According to PET-OMat-S (machine-learned potential), Nb3InC (space group Cmcm) has a Voigt–Reuss–Hill shear modulus of 44.61 GPa, a Young's modulus (Voigt–Reuss–Hill average) of 122.0 GPa, a Poisson's ratio (Hill) of 0.368, a longitudinal sound speed in the polycrystalline material of 5.113 km s⁻¹, a transverse wave speed c$_T$ in a polycrystalline solid of 2.339 km s⁻¹ and a Debye temperature (elastic) of 308.2 K.

According to DFT-PBEsol, CoPt$_3$Ni$_2$Ti$_3$ (space group #44) has a cell volume per atom of 14 Å3/atom.

At the DFT (LDA) level, BaZn$_2$As$_2$ (space group #164) (+2% biaxial strain in the (0001) plane, other dimensions held) shows an E(ε) − E(0) of 8.299 meV atom⁻¹ and a half-trace of the in-plane stress tensor (compression negative) of 2.737 GPa.

At the DFT (r2SCAN) level, Nb7Co6 (space group R-3m) (+1.5% uniaxial strain along [11-20]) shows a cell volume per atom of 14 Å3/atom.